With r²SCAN with spin–orbit coupling, we obtain for orthorhombic NiTaAs (Pnma) (remark: The undoped crystal's own electrons and holes change the coefficient by 10 μV/K or more up to 10²¹ per cm³ at 300 K, up to 10²¹ at 600 K and up to 10²¹ at 900 K, and the second set's often at heavier doping and lower temperature too. Those values hang on the overlap, and on giving electrons and holes the same relaxation time. r2SCAN can close a real gap. HSE06 gives these bands no gap) a σ_c/τ (undoped, 300 K) of 41 ×10¹⁸ per Ω m s, a σ_c/τ (undoped, 600 K) of 58 ×10¹⁸ per Ω m s and a σ_c/τ (undoped, 900 K) of 79 ×10¹⁸ per Ω m s.

Calculations on orthorhombic SnMgSr (Pnma) with HSE06 with spin–orbit coupling yield a σ/τ (undoped, 300 K) of 2.9 ×10¹⁸ per Ω m s, a σ/τ (undoped, 600 K) of 5.8 ×10¹⁸ per Ω m s and a σ/τ (undoped, 900 K) of 9.6 ×10¹⁸ per Ω m s.

With r²SCAN with spin–orbit coupling, we obtain for orthorhombic Ca5As4 (Cmce) (remark: The undoped crystal's own electrons and holes change the coefficient by 10 μV/K or more up to 10¹⁹ per cm³ at 600 K and up to 10²⁰ at 900 K, and the second set's often at heavier doping and lower temperature too. Those values, of which some even have their sign reversed, hang on the gap, and on giving electrons and holes the same relaxation time. r2SCAN usually makes a gap too narrow. HSE06 gives these bands a gap of 0.80 eV) a σ/τ (undoped, 300 K) of 0.00055 ×10¹⁸ per Ω m s, a σ/τ (undoped, 600 K) of 0.14 ×10¹⁸ per Ω m s and a σ/τ (undoped, 900 K) of 1.0 ×10¹⁸ per Ω m s.

Calculations on Ba3SrCa2Te6 (C2/m) with r²SCAN with spin–orbit coupling yield a largest principal value of the undoped σ/τ tensor at 900 K of 0.00034 ×10¹⁸ per Ω m s, a relaxation-time-normalized conductivity at 900 K (undoped, second-highest principal value) of 0.00034 ×10¹⁸ per Ω m s and a σ/τ (no doping, third principal direction, T = 900 K) of 0.00033 ×10¹⁸ per Ω m s.

Calculations on monoclinic AlCdCuS3 (Cm) with r²SCAN with spin–orbit coupling (remark: The undoped crystal's own electrons and holes change the coefficient by 10 μV/K or more up to 10¹⁸ per cm³ at 900 K, and the second set's often at heavier doping and lower temperature too. Those values hang on the gap, and on giving electrons and holes the same relaxation time. r2SCAN usually makes a gap too narrow. HSE06 gives these bands a gap of 1.93 eV) yield a σ/τ (undoped, 600 K) of 0.00022 ×10¹⁸ per Ω m s and a σ/τ (undoped, 900 K) of 0.012 ×10¹⁸ per Ω m s.

With hybrid DFT (HSE06), we obtain for tetragonal RhPrGe3 (I4mm) a σ/τ (undoped, 300 K) of 390 ×10¹⁸ per Ω m s, a σ/τ (undoped, 600 K) of 390 ×10¹⁸ per Ω m s and a σ/τ (undoped, 900 K) of 390 ×10¹⁸ per Ω m s.

With r²SCAN with spin–orbit coupling, we obtain for TlSmSe2 (R-3m) a σ/τ (undoped, 900 K) of 0.0022 ×10¹⁸ per Ω m s.

Calculations on monoclinic SnHgAg2Te3S (Cm) with r²SCAN with spin–orbit coupling (remark: The undoped crystal's own electrons and holes change the coefficient by 10 μV/K or more up to 10¹⁸ per cm³ at 300 K, up to 10¹⁹ at 600 K and up to 10²⁰ at 900 K, and the second set's often at heavier doping and lower temperature too. Those values, of which some even have their sign reversed, hang on the gap, and on giving electrons and holes the same relaxation time. r2SCAN usually makes a gap too narrow. HSE06 gives these bands a gap of 0.43 eV) yield a σ/τ (no doping, third principal direction, T = 300 K) of 0.043 ×10¹⁸ per Ω m s, a σ/τ (no doping, third principal direction, T = 600 K) of 0.58 ×10¹⁸ per Ω m s and a σ/τ (no doping, third principal direction, T = 900 K) of 2.0 ×10¹⁸ per Ω m s.

With r²SCAN with spin–orbit coupling, we obtain for La2HfN2Se2 (I4/mmm) (remark: The undoped crystal's own electrons and holes change the coefficient by 10 μV/K or more up to 10¹⁸ per cm³ at 900 K, and the second set's often at heavier doping and lower temperature too. Those values hang on the gap, and on giving electrons and holes the same relaxation time. r2SCAN usually makes a gap too narrow. HSE06 gives these bands a gap of 1.59 eV) a σ/τ (undoped, 600 K) of 0.00024 ×10¹⁸ per Ω m s and a σ/τ (undoped, 900 K) of 0.012 ×10¹⁸ per Ω m s.

Calculations on Ti2TeSe6 (C2/m) with HSE06 with spin–orbit coupling yield a largest principal value of the undoped σ/τ tensor at room temperature of 0.0026 ×10¹⁸ per Ω m s, a largest principal value of the undoped σ/τ tensor at 600 K of 0.25 ×10¹⁸ per Ω m s, a largest principal value of the undoped σ/τ tensor at 900 K of 1.5 ×10¹⁸ per Ω m s, a relaxation-time-normalized conductivity at room temperature (undoped, second-highest principal value) of 0.0018 ×10¹⁸ per Ω m s, a relaxation-time-normalized conductivity at 600 K (undoped, second-highest principal value) of 0.22 ×10¹⁸ per Ω m s and a relaxation-time-normalized conductivity at 900 K (undoped, second-highest principal value) of 1.4 ×10¹⁸ per Ω m s.

Calculations on hexagonal SnHgYb (P6_3mc) with r²SCAN with spin–orbit coupling (remark: The undoped crystal's own electrons and holes change the coefficient by 10 μV/K or more up to 10²¹ per cm³ at 300 K, up to 10²¹ at 600 K and up to 10²¹ at 900 K, and the second set's often at heavier doping and lower temperature too. Those values, of which some even have their sign reversed, hang on the overlap, and on giving electrons and holes the same relaxation time. r2SCAN can close a real gap) yield a σ/τ (undoped, 300 K) of 76 ×10¹⁸ per Ω m s, a σ/τ (undoped, 600 K) of 110 ×10¹⁸ per Ω m s and a σ/τ (undoped, 900 K) of 160 ×10¹⁸ per Ω m s.

Calculations on orthorhombic PdGeS (Pca2_1) with r²SCAN with spin–orbit coupling (remark: The undoped crystal's own electrons and holes change the coefficient by 10 μV/K or more up to 10¹⁸ per cm³ at 300 K, up to 10¹⁹ at 600 K and up to 10²⁰ at 900 K, and the second set's often at heavier doping and lower temperature too. Those values, of which some even have their sign reversed, hang on the gap, and on giving electrons and holes the same relaxation time. r2SCAN usually makes a gap too narrow. HSE06 gives these bands a gap of 0.46 eV) yield a relaxation-time-normalized electrical conductivity of the undoped crystal parallel to the a axis at room temperature of 0.020 ×10¹⁸ per Ω m s, a relaxation-time-normalized electrical conductivity of the undoped crystal parallel to the a axis at 600 K of 0.71 ×10¹⁸ per Ω m s, a relaxation-time-normalized electrical conductivity of the undoped crystal parallel to the a axis at 900 K of 2.9 ×10¹⁸ per Ω m s, an intrinsic σ/τ along b at room temperature of 0.016 ×10¹⁸ per Ω m s, an intrinsic σ/τ along b at 600 K of 0.59 ×10¹⁸ per Ω m s and an intrinsic σ/τ along b at 900 K of 2.6 ×10¹⁸ per Ω m s.

With HSE06 with spin–orbit coupling, we obtain for TiSe3 (P21/m) a σ/τ (no doping, third principal direction, T = 300 K) of 7.8e-05 ×10¹⁸ per Ω m s, a σ/τ (no doping, third principal direction, T = 600 K) of 0.012 ×10¹⁸ per Ω m s and a σ/τ (no doping, third principal direction, T = 900 K) of 0.075 ×10¹⁸ per Ω m s.

Calculations on Na2CuAs (Cmcm) with r²SCAN with spin–orbit coupling (remark: The undoped crystal's own electrons and holes change the coefficient by 10 μV/K or more up to 10¹⁹ per cm³ at 900 K, and the second set's often at heavier doping and lower temperature too. Those values hang on the gap, and on giving electrons and holes the same relaxation time. r2SCAN usually makes a gap too narrow. HSE06 gives these bands a gap of 1.27 eV) yield a relaxation-time-normalized electrical conductivity of the undoped crystal parallel to the a axis at 600 K of 0.00076 ×10¹⁸ per Ω m s, a relaxation-time-normalized electrical conductivity of the undoped crystal parallel to the a axis at 900 K of 0.024 ×10¹⁸ per Ω m s, an intrinsic σ/τ along b at 600 K of 0.00093 ×10¹⁸ per Ω m s, an intrinsic σ/τ along b at 900 K of 0.033 ×10¹⁸ per Ω m s, a σ_c/τ (undoped, 600 K) of 0.0043 ×10¹⁸ per Ω m s and a σ_c/τ (undoped, 900 K) of 0.14 ×10¹⁸ per Ω m s.

Calculations on CdUO4 (Cmmm) with r²SCAN with spin–orbit coupling (remark: The holes are so heavy that they may hop rather than move in bands, which the calculation assumes) yield a relaxation-time-normalized electrical conductivity of the undoped crystal parallel to the a axis at 900 K of 2.3e-05 ×10¹⁸ per Ω m s, an intrinsic σ/τ along b at 900 K of 5.9e-05 ×10¹⁸ per Ω m s and a σ_c/τ (undoped, 900 K) of 0.00021 ×10¹⁸ per Ω m s.

With r²SCAN with spin–orbit coupling, we obtain for cubic Ca6Ge2O (Fm-3m) (remark: The undoped crystal's own electrons and holes change the coefficient by 10 μV/K or more up to 10¹⁹ per cm³ at 600 K and up to 10²⁰ at 900 K, and the second set's often at heavier doping and lower temperature too. Those values, of which some even have their sign reversed, hang on the gap, and on giving electrons and holes the same relaxation time. r2SCAN usually makes a gap too narrow. HSE06 gives these bands a gap of 0.79 eV) a σ/τ (undoped, 300 K) of 0.00022 ×10¹⁸ per Ω m s, a σ/τ (undoped, 600 K) of 0.11 ×10¹⁸ per Ω m s and a σ/τ (undoped, 900 K) of 0.93 ×10¹⁸ per Ω m s.